Simulation summary

* stannum indium sulfide (In4SnS8) in R3m, rhombohedral: r²SCAN slope of Eg versus pressure 76.3 meV/GPa, calculated V(dE_g/dV) -4.27 eV, calculated volume deformation potential of the minimum direct band gap -4.38 eV, bulk modulus (K) 55.9 GPa
* Ba2LaAg5O6 in C2/m, monoclinic: r²SCAN slope of Eg versus pressure 15.2 meV/GPa, calculated V(dE_g/dV) -1.20 eV, calculated volume deformation potential of the minimum direct band gap -1.71 eV, bulk modulus (K) 79.0 GPa